Computed values

1. amorphous Ga-Zn mixed oxide with a molar Ga-to-Zn ratio of 2:1, Ga atom (bonded to 4 O; 3.99 Å from the defect) at interstitial H (charge -1; as H on metal; nearest metals Ga at 1.6 Å, Zn at 1.8 Å, Ga at 3.0 Å, Ga at 3.1 Å and Ga at 3.2 Å): HSE06 on r2SCAN geometries (remark: such values missed their lab check; a learned potential made the glass; usually not the lowest form at this charge; includes a lasting rearrangement of the glass) ⁷¹Ga quadrupolar coupling constant C_Q -19.9 MHz
2. amorphous Ga-Zn mixed oxide with a molar Ga-to-Zn ratio of 5:1, Ga atom (bonded to 5 O; to 4 O without the defect; 1.47 Å from the defect) at an O vacancy (charge +2; the missing O was bonded to 3 Ga; nearest metals Ga at 1.5 Å, Ga at 2.0 Å, Ga at 2.8 Å, Ga at 3.0 Å and Ga at 3.4 Å): LAK on r2SCAN geometries (remark: such values missed their lab check; a learned potential made the glass) ⁷¹Ga quadrupolar coupling constant C_Q -15.7 MHz